Computed values

compound & case & theory & remark & result \\
\hline
amorphous SiO$_2$ with 4.1×10¹⁴ OH/cm² & reaction [C5H13O2Si]* + Ru(dmbd)(CO)3 → [C5H13O2Si]Ru(dmbd)(CO)2* + CO (Ru(dmbd)(CO)3 = tricarbonyl(2,3-dimethylbutadiene)ruthenium) at a full inhibitor layer of trimethoxy(propyl)silane (bound by Si(nPr)(OMe)3 + H* → SiC5H13O2* + CH4O; 2.8 per nm²), surface cell area 1.45 nm² & HSE06-D3(BJ)//r²SCAN+rVV10 & not checked against measurements; one patch of a glass that a learned potential made; the slab has a lower form & E$_{TS}$ − E(separated reactants) 1.46 eV; ΔE‡ (from the adsorbed state) 2.07 eV; ΔE$_r$ for forming the adsorbed products from the non-interacting reactants 1.36 eV; reaction energy between isolated reactants and isolated products 1.47 eV \\
β-Si$_3$N$_4$(0001) with 6.0 × 10¹⁴ cm⁻² OH and 6.0 × 10¹⁴ cm⁻² NH & reaction O-H* + HfCl4 → O-HfCl3* + HCl at a full inhibitor layer of (dimethylamino)trimethylsilane (bound by SiMe3(NMe2) + H* → SiC3H9* + C2H7N; 2.0 per nm²), surface cell area 1.50 nm² & r²SCAN+rVV10 & not checked against measurements; from a constrained structure, not a true saddle; the slab has a lower form & E$_{TS}$ − E(separated reactants) 0.81 eV; ΔE‡ (from the adsorbed state) 1.16 eV; E$_{TS}$(inhibited) − E$_{TS}$(uninhibited), each at its best site 0.71 eV \\
Ru (0001), bare & reaction [C11H19O2]* + Ru(tmm)(CO)3 → [C11H19O2]Ru(tmm)(CO)2* + CO (Ru(tmm)(CO)3 = tricarbonyl(trimethylenemethane)ruthenium) at a full inhibitor layer of 2,2,6,6-tetramethyl-3,5-heptanedione (enol) (bound by Hthd → C11H19O2* + ½ H2; 1.9 per nm²), surface cell area 1.57 nm² & optB88-vdW//r²SCAN+rVV10 & not checked against measurements; an unconfirmed saddle & E$_{TS}$ − E(separated reactants) 1.22 eV; ΔE‡ (from the adsorbed state) 1.95 eV \\